We ran r²SCAN+rVV10//rev-vdW-DF2 on the reaction Ru(cymene)* + O* → Ru(cyclo[C(C(CH3)2)CHCHC(CH3)CHCH])* + OH* on Ru(10-11) (cymene: p-cymene) (remark: the same calculation in rev-vdW-DF2 missed its lab check; the barrier may be too low, as DFT didn't follow the whole path) and found that its activation energy relative to the separately adsorbed reactants is 1.56 eV.
When the reaction Ir(EtCp)(CO)2* + O* → Ir(EtCp)(CO)* + CO2* on Ir(111) is calculated with RPBE//rev-vdW-DF2 (remark: only an estimate, as no saddle converged), the activation energy relative to the separately adsorbed reactants is 0.20 eV.
When the Langmuir–Hinshelwood reaction O* + H2O* → 2 OH* on Rh(111) is calculated with RPBE//rev-vdW-DF2 (remark: a lower minimum lies just before the saddle; the top lies below the separated reactants or products), the activation energy relative to the separately adsorbed reactants is 0.46 eV.
We ran r²SCAN+rVV10//rev-vdW-DF2 on MoO(OH)Cl2* + H* → MoOCl2* + H2O* on Mo(321) (remark: the same calculation in rev-vdW-DF2 missed its lab check; only an estimate, as no saddle converged; further bonds break past the saddle) and found that its activation energy relative to the separately adsorbed reactants is 1.99 eV.
When the elementary step NH2* + O* ⟶ NH* + OH* on Al-terminated γ-phase TiAl(110) is calculated with rev-vdW-DF2 (remark: this method missed its lab check; the saddle has no imaginary mode on a rigid slab; a lower minimum lies just before the saddle), the activation energy relative to the separately adsorbed reactants is 1.02 eV.
When the reaction TiBr4* + SiI3* → TiBr3* + SiBrI3* on the Si-terminated C54-TiSi2(111) surface is calculated with optB88-vdW//rev-vdW-DF2 (remark: the same calculation in rev-vdW-DF2 missed its lab check; further bonds break past the saddle; the top lies below the separated reactants or products), the activation energy relative to the separately adsorbed reactants is 0.67 eV.
When the reaction Sc(acac)3* + H* → Sc(acac)2* + Hacac* on Al/Sc-terminated Al3Sc(111) (Hacac: acetylacetone (enol), acac: acetylacetonate) is calculated with r²SCAN+rVV10//rev-vdW-DF2 (remark: the same calculation in rev-vdW-DF2 missed its lab check; DFT didn't follow the whole path), the activation energy relative to the separately adsorbed reactants is 2.11 eV.
When the elementary step Ti(CH3)* + H* → Ti* + CH4* on Al3Ti(110) with Al termination is calculated with optB88-vdW//rev-vdW-DF2 (remark: the same calculation in rev-vdW-DF2 missed its lab check; the saddle is only one stage's, and another may be higher; DFT didn't follow the whole path), the activation energy relative to the separately adsorbed reactants is 0.44 eV.
When the reaction step NiCl2* + Al(N(CH3)2)3* → NiCl* + Al(N(CH3)2)3Cl* on NiAl(110) with both Al and Ni in the terminating layer is calculated with rev-vdW-DF2 (remark: this method missed its lab check; only an estimate, as no saddle converged), the activation energy relative to the separately adsorbed reactants is 0.96 eV.
We ran rev-vdW-DF2 on CH3CH(CH3)CH3* formation via Ta(CH3CH(CH2)CH3)F4* + H* → TaF4* + CH3CH(CH3)CH3* on the Al3Ta(110) surface terminated by aluminum (remark: this method missed its lab check; a lower minimum lies just before the saddle) and found that its activation energy relative to the separately adsorbed reactants is 0.30 eV.